Computed values

Formula & System & Functional & QTAIM atomic charge of Ge in the ground state [e] & Ge Bader charge variation ΔQ with respect to the perfect lattice [e] \\
\hline
Ge-I & fluorine at an interstitial site adjacent to oxygen at an interstitial site, at the measured lattice, charge +1, atom: Ge with 1 O at 1.78 Å, 1 F at 1.88 Å and 2 Ge at 2.41 Å, 1.8 Å from the defect & r2SCAN & 0.95 & 0.95 \\